compound & symmetry & system & method & substitution energy [eV] \\
\hline
kesterite Cu2ZnSnSe4 & I-4 & Zr substituting for Sn, 1 in 5 & PBEsol & -1.8 \\